Computed values

Calculations on the fluorine-tin pair (F$_{O}$–Sn$_{Si}$) in α-quartz SiO$_{2}$ (charge +1, C1 symmetry, local vibrational mode: the only one, mainly a stretch of Si-F, in a phonon gap) with HSE06 at r2SCAN's lattice (remark: its lab check passed, but had no case like this; may lie within the host's longitudinal optical band) yield a harmonic wavenumber ν̃ of 918 1/cm.
Calculations on the band of the rock of CH3 bonded to C (mixed with the C-C stretch of CH3 bonded to C; rock of CH3 bonded to N; the lower in wavenumber of 2 such; 3 modes per cell) at the reacting site after the step Si-H* + Hf(NEtMe)4 → Si-Hf(NEtMe)3* + HNEtMe on Si(111) with 100% of its topmost atoms present as Si–H (one H each) (computational cell 1.2 nm² in area) with PBEsol (remark: the product may have lower forms) yield an intensity-weighted average harmonic wavenumber of 879 1/cm.
Calculations on the band of the wag of CH2 bonded to C and N (mixed with the umbrella of CH3 bonded to C; 2 modes per cell) at the reacting site after the step N-H* + Hf(NEtMe)4 → N-Hf(NEtMe)3* + HNEtMe on (0001)-oriented β-Si$_{3}$N$_{4}$ with 6.0 NH$_{2}$ and 6.0 NH surface species per nm² (computational cell 1.5 nm² in area) with PBEsol (remark: such values missed their lab check in r2SCAN+rVV10; the product may have lower forms) yield an intensity-weighted average harmonic wavenumber of 1332 1/cm.